DFT results

According to DFT (r2SCAN), an O atom (bonded to 1 Ga and 3 Zn; 2.93 Å from the defect) at an O vacancy with one H 3.7 Å away (charge -1; as H on metal; the missing O was bonded to 1 Ga and 3 Zn; the metals nearest to the vacant site are Ga at 1.3 Å, Ga at 1.7 Å, Zn at 2.3 Å, Zn at 3.3 Å and Zn at 3.4 Å) in amorphous 1:3:6 indium-gallium-zinc oxide (remark: such values missed their lab check; a learned potential made the glass; metals trap two of the electrons, and in HSE06 such forms are almost never as stable as charge +1) has a ¹⁷O quadrupole coupling constant (C_Q) of -2.56 MHz and an asymmetry ηQ of the quadrupole coupling tensor of 0.47.
According to r²SCAN with semicore states, an O atom (bonded to 2 In, 1 Ga and 1 Zn at 1.91 to 2.24 Å) in amorphous 1:4:1 indium-gallium-zinc oxide (quenched sample no. 7, free of defects) (remark: such values missed their lab check; a learned potential made the glass) has a ¹⁷O quadrupole coupling constant (C_Q) of -2.33 MHz.
At the LAK on r²SCAN geometries level, an O atom (bonded to 2 In and 1 Zn at 1.84 to 2.04 Å) in amorphous 3:1:1 indium-gallium-zinc oxide (quenched sample no. 8, free of defects) (remark: such values missed their lab check; a learned potential made the glass) shows a ¹⁷O quadrupole coupling constant (C_Q) of 4.97 MHz.
According to r²SCAN with semicore states, an O atom (bonded to 2 Ga and 1 Zn at 1.84 to 1.95 Å) in amorphous oxide of Ga and Zn in the atomic ratio 1:5 (quenched sample no. 7, free of defects) (remark: such values missed their lab check; a learned potential made the glass; the sign means little, as η is near 1) has a ¹⁷O quadrupole coupling constant (C_Q) of 4.86 MHz.
At the LAK on r²SCAN geometries level, an O atom (bonded to 2 Ga and 2 Zn at 1.89 to 2.05 Å) in amorphous 2:3:1 indium-gallium-zinc oxide (quenched sample no. 6, free of defects) (remark: such values missed their lab check; a learned potential made the glass) shows a ¹⁷O quadrupole coupling constant (C_Q) of -1.52 MHz.
According to LAK on r²SCAN geometries, an O atom (bonded to 4 In at 2.11 to 2.40 Å) in amorphous In-Zn oxide (In:Zn = 2:1) (defect-free, quenched sample 5) (remark: such values missed their lab check; a learned potential made the glass) has a ¹⁷O quadrupole coupling constant (C_Q) of 2.76 MHz.
According to LAK on r²SCAN geometries, an O atom (bonded to 3 In; 3.44 Å from the defect) at an O vacancy (charge +2; the missing O was bonded to 2 In and 1 Ga; nearest metals In at 2.0 Å, In at 2.3 Å, Ga at 2.5 Å, In at 3.1 Å and In at 3.4 Å) in amorphous In-Ga-Zn oxide (In:Ga:Zn = 2:1:1) (remark: such values missed their lab check; a learned potential made the glass; includes a lasting rearrangement of the glass) has a ¹⁷O quadrupole coupling constant (C_Q) of 4.39 MHz.
According to LAK on r²SCAN geometries, an O atom (bonded to 1 Ga and 2 Zn; 3.18 Å from the defect) at an O vacancy holding two H (charge +2; as one H on metal and a hydroxyl; the missing O was bonded to 2 Ga and 1 Zn; nearest metals Zn at 1.7 Å, Ga at 1.8 Å, Ga at 3.1 Å, Ga at 3.3 Å and Ga at 3.3 Å) in amorphous Ga-Zn oxide (Ga:Zn = 2:1) (remark: such values missed their lab check; a learned potential made the glass; includes a lasting rearrangement of the glass) has a ¹⁷O quadrupole coupling constant (C_Q) of -3.34 MHz.
According to HSE06 on r²SCAN geometries, an O atom (bonded to 4 Zn; 3.97 Å from the defect) at interstitial H (charge -1; as H on metal; nearest metals Zn at 1.7 Å, Zn at 1.8 Å, Ga at 3.0 Å, Ga at 3.1 Å and Ga at 3.1 Å) in amorphous oxide of Ga and Zn in the atomic ratio 1:1 (remark: such values missed their lab check; a learned potential made the glass; usually not the lowest form at this charge) has a ¹⁷O quadrupole coupling constant (C_Q) of -2.39 MHz.
According to r²SCAN with semicore states, an O atom (bonded to 2 In and 2 Ga at 1.86 to 2.48 Å) in amorphous In-Ga oxide (In:Ga = 1:1) (defect-free, quenched sample 5) (remark: such values missed their lab check; a learned potential made the glass) has a ¹⁷O quadrupole coupling constant (C_Q) of -3.23 MHz.
At the LAK on r²SCAN geometries level, an O atom (bonded to 2 In and 2 Zn; 2.68 Å from the defect) at interstitial H (charge -1; as a hydroxyl; nearest metals Zn at 2.3 Å, In at 2.5 Å, Zn at 2.5 Å, Zn at 2.7 Å and In at 3.0 Å) in amorphous oxide of In and Zn in the atomic ratio 1:1 (remark: such values missed their lab check; a learned potential made the glass; it may ionize in a larger cell; metals trap two of the electrons, and in HSE06 such forms are almost never as stable as charge +1; includes a lasting rearrangement of the glass) shows a ¹⁷O quadrupole coupling constant (C_Q) of 2.29 MHz.
According to DFT (r2SCAN), an O atom (bonded to 3 Ga; 2.31 Å from the defect) at an O vacancy holding two H (charge 0; as two H on metals; the missing O was bonded to 3 Ga; nearest metals Ga at 1.9 Å, Ga at 2.1 Å, Ga at 2.6 Å, Ga at 3.0 Å and Ga at 3.4 Å) in amorphous Ga-Zn oxide (Ga:Zn = 5:1) (remark: such values missed their lab check; a learned potential made the glass) has a ¹⁷O quadrupole coupling constant (C_Q) of 4.97 MHz and an asymmetry ηQ of the quadrupole coupling tensor of 0.69.